DFT results

r2SCAN meta-GGA run on GaAg2CaS4 (I-42m, tetragonal) finished: atomic volume = 21 A^3/atom
rVV10 run on ZnSnS2 (Cm, monoclinic) (remark: doubtful: it relaxed to a cell whose proportions differ from the given one's by over 8%) finished: atomic volume = 23 A^3/atom
r2SCAN meta-GGA run on RhIr2S8 (P-1, triclinic) finished: atomic volume = 17 A^3/atom
PET-OMAD-S (machine-learned potential) run on GaSr2Te4 (P2_1/m, monoclinic) finished: atomic volume = 32 A^3/atom
GGA-PBEsol run on Ir3Rh2 (I4/mmm) finished: atomic volume = 14 A^3/atom
GGA-PBEsol run on BaSr7Pb2Te10 (Amm2) finished: atomic volume = 36 A^3/atom
MS-PBEl run on CoLa3C4 (P-1, triclinic) finished: atomic volume = 17 A^3/atom
r2SCAN meta-GGA run on AlPd2 (Pnma, orthorhombic) finished: atomic volume = 14 A^3/atom
MEAM (force field) run on Co3Fe (P-3m1, trigonal) finished: atomic volume = 11 A^3/atom
GGA-PBEsol run on AlCo3Rh3Nb (Amm2, orthorhombic) finished: atomic volume = 13 A^3/atom
r2SCAN meta-GGA run on AuRu2Sc3 (P4/mmm, tetragonal) finished: atomic volume = 17 A^3/atom
GGA-PBEsol run on Sn2OFBr (Cmme, orthorhombic) finished: atomic volume = 20 A^3/atom
PET-MAD-S 1.6 (machine-learned potential) run on Cu2CaGe (P6_3/mmc, hexagonal) finished: atomic volume = 18 A^3/atom
r²SCAN+D3(BJ) run on ordered ZrI2Br0.75Cl0.25 (Cm, monoclinic) finished: atomic volume = 37 A^3/atom
r²SCAN+D3(BJ) run on BiInCs2I6 (R-3, rhombohedral) finished: atomic volume = 48 A^3/atom
GGA-PBEsol run on MoW2 (I4/mmm, tetragonal) finished: atomic volume = 16 A^3/atom
PET-OMAD-S (machine-learned potential) run on ordered Hg0.5Mg0.5S0.25Se0.75 (Cm, monoclinic) finished: atomic volume = 27 A^3/atom
r2SCAN meta-GGA run on HfCu2Mg2SiO8 (C2/m, monoclinic) finished: atomic volume = 11 A^3/atom
r2SCAN meta-GGA run on TiGa2Al3 (P-4m2) finished: atomic volume = 17 A^3/atom
r2SCAN meta-GGA run on In2Sc3LuF14 (Imm2, orthorhombic) finished: atomic volume = 15 A^3/atom
r2SCAN meta-GGA run on Cd8TeSe4S3 (P3m1) finished: atomic volume = 28 A^3/atom
r2SCAN meta-GGA run on Cr2MnTeO8 (Cmmm, orthorhombic) (remark: not the ground state) finished: atomic volume = 10 A^3/atom
GGA-PBEsol run on NiCu5Pt4Ir4 (P1, triclinic) finished: atomic volume = 13 A^3/atom
GGA-PBEsol run on Cd3S2Te (P6_3mc, hexagonal) finished: atomic volume = 28 A^3/atom